First-principles data

Q: What does r2SCAN give for a-In0.63Sn0.27Zn0.1Ox (remark: a learned potential made the glass)?
A: The static relative permittivity is 15.9.